r²SCAN+rVV10 run on amorphous ZrO2, one H2O molecule, at one cell's lowest site, centred 1.95 Å from the nearest atom of the undisturbed glass, closest contact H to O 1.36 Å (remark: not checked against measurements; a learned potential made the glass; bonds of the glass change; for the intact gas, which may also react with the glass) finished: insertion energy (from the gas phase, negative when bound) = -0.30 eV, ΔZPE of dissolution = 0.10 eV
PBEsol on rescaled r²SCAN geometries run on cubic ruthenium silicide RuSi (No. 221), H in an interstitial position (H(i)), lowest-energy site, H coordinated by 2 Ru and 2 Si, relative to gas-phase H2 (remark: not checked against measurements) finished: E_sol (no ZPE) = 1.63 eV, energy of dissolution (r2SCAN ZPVE included) = 1.72 eV
PBE0-D3(BJ) on r²SCAN+rVV10 geometries run on densified vitreous SiO2, one triplet O2 molecule, most favorable site in one cell, center to nearest glass atom 2.79 Å before insertion, shortest contact after insertion 2.75 Å for O–O (remark: not checked against measurements; the glass is a bond-switching model; the search can miss sites where the gas takes an electron or reacts) finished: insertion energy (from the gas phase, negative when bound) = -0.10 eV
r²SCAN run on an extra Zr atom in amorphous Ta36Si14N50, relaxed from the largest voids, mean over sites (remark: not checked against measurements; a learned potential made the glass; the glass settled further at some sites) finished: solution energy with bulk zirconium as the reference state = -1.85 eV
r²SCAN run on Ti (P63/mmc), interstitial C, most stable site, C next to 6 Ti, C taken from diamond (remark: this method missed its lab check on heats of solution) finished: E_sol (no ZPE) = -1.95 eV
r²SCAN+rVV10 on rescaled r²SCAN geometries run on cubic Mo3Al intermetallic (No. 223), bound F–vacancy pair, with the vacancy on the Al site,, F uptake from HF with H2 evolution, at a site bordered by 5 Mo, counting the cost of creating the vacancy by moving one Al to its elemental phase (remark: not checked against measurements) finished: E_sol (no ZPE) = 5.07 eV, energy of dissolution (r2SCAN ZPVE included) = 5.01 eV
PBE0-D3(BJ) on r²SCAN+rVV10 geometries run on amorphous H12Si108 (a-Si:H, 10 at.% H), one Ar atom, most favorable site in one cell, center to nearest glass atom 2.19 Å before insertion, shortest contact after insertion 2.48 Å for Ar–H (remark: not checked against measurements; a learned potential made the glass) finished: insertion energy (from the gas phase, negative when bound) = 0.13 eV
PBE0-D3(BJ) on r²SCAN+rVV10 geometries run on hydrogenated amorphous silicon nitride (SiN:H) with 20% H (modelled as Si44N62H26), one H2O molecule, at one cell's lowest site, centred 2.04 Å from the nearest atom of the undisturbed glass, closest contact O to H 1.95 Å (remark: not checked against measurements; the glass is a bond-switching model; for the intact gas, which may also react with the glass) finished: insertion energy (from the gas phase, negative when bound) = -0.66 eV
r²SCAN run on interstitial W in amorphous Ta75Si25, initially placed in the largest voids and relaxed, averaged over sites (remark: not checked against measurements; a learned potential made the glass) finished: solution energy with bulk tungsten as the reference state = 1.50 eV
rev-vdW-DF2 on r²SCAN+rVV10 geometries run on a-GeS2, one Ar atom, most favorable site in one cell, center to nearest glass atom 3.77 Å before insertion, shortest contact after insertion 3.76 Å for Ar–S (remark: not checked against measurements; a learned potential made the glass) finished: insertion energy (from the gas phase, negative when bound) = -0.25 eV
r²SCAN run on orthorhombic molybdenum nitride MoN (No. 62), Cu replacing N (CuN) (remark: not checked against measurements; the perfect host can distort, which makes this less sure) finished: defect formation energy of dissolved Cu, chemical potentials set by bulk Cu and N2 = 5.06 eV
r²SCAN on r²SCAN+rVV10 geometries run on phosphorus-doped oxide (PSG) with 1 P per 8 Si (Si32P4O74 cell), one H2 molecule, most favorable site in one cell, center to nearest glass atom 2.94 Å before insertion, shortest contact after insertion 2.60 Å for H–O (remark: not checked against measurements; the glass is a bond-switching model) finished: insertion energy (from the gas phase, negative when bound) = -0.03 eV